DFT results

Cs2TlAcBr6 in P2_1/c, #14 | r²SCAN+rVV10 | average QTAIM charge of Cs 0.86 e | average QTAIM charge of Tl 0.69 e | average QTAIM charge of Ac 2.15 e | average QTAIM charge of Br -0.76 e
Rb2HfBr2F4 in I4/mmm, #139 | r²SCAN+rVV10 | average QTAIM charge of Rb 0.90 e | average QTAIM charge of Hf 2.74 e | average QTAIM charge of Br -0.70 e | average QTAIM charge of F -0.78 e